CH3CCHC(CH3)O* → CH3CCHCCH3* + O* on Co/Si-terminated CoSi(100) by rev-vdW-DF2 (remark: this method missed its lab check) -> activation energy from the adsorbed reactant 0.56 eV
surface step SiClOC(CH3)(CHC(CH3)(O))* → acac* + SiCl* on the Co/Si-terminated CoSi2(110) surface, acac: acetylacetonate by optB88-vdW//rev-vdW-DF2 (remark: the same calculation in rev-vdW-DF2 missed its lab check) -> activation energy from the adsorbed reactant 0.81 eV
the reaction SiHF3* → SiHF2* + F* on Si-terminated tetragonal MoSi2(112) by r2SCAN+rVV10//rev-vdW-DF2 (remark: the same calculation in rev-vdW-DF2 missed its lab check) -> activation energy from the adsorbed reactant 0.83 eV, Ea,app (from the gas-phase reactant) 0.56 eV
SiF2* dissociation into SiF* and F* on Si-terminated C54 TiSi2(111) with 17.6 Si adatoms per nm², cell cross-section 1.36 nm^2 by rev-vdW-DF2 (remark: this method missed its lab check on clean surfaces' barriers; the surface itself rearranges; the layer rearranges into a lower form than its reference; the layer has a lower arrangement that the search missed; the barrier may be far too high, as the path may not begin at the reactant's lowest pose; the search may have missed a lower arrangement of the layer) -> activation energy from the adsorbed reactant 1.55 eV, reverse reaction barrier with respect to separately adsorbed products 1.27 eV
*CH3F → *CH3 + *F over Cu(111) by rev-vdW-DF2 (remark: this method missed its lab check) -> activation energy from the adsorbed reactant 1.35 eV, Ea,app (from the gas-phase reactant) 1.17 eV
reaction Cu(acac)2* → Cu(acac)* + acac* on Al-terminated θ-CuAl2(001) precovered with 21.9 Cu per nm², 1.83 nm² cell, acac: acetylacetonate by r2SCAN+rVV10//rev-vdW-DF2 (remark: the same calculation in rev-vdW-DF2 missed its lab check on clean surfaces' barriers; the surface itself rearranges; the layer rearranges into a lower form than its reference; an adsorbed state may be short-lived; it may split as it lands; the barrier may be far too high, as the path may not begin at the reactant's lowest pose; counts from the reactant's rearranged layer; the layer is metastable) -> activation energy from the adsorbed reactant 0.62 eV
SiF3N(CH3)2* decomposition to N(CH3)2* + SiF3* on an Si-terminated PtSi(011) slab with axes labelled so that b < a < c by RPBE//rev-vdW-DF2 (remark: the reactant is unbound in this method, so this means little) -> activation energy from the adsorbed reactant 0.48 eV
*CH2CNCH → *CHCNCH + *H over Ir(111) by rev-vdW-DF2 (remark: this method missed its lab check) -> activation energy from the adsorbed reactant 0.41 eV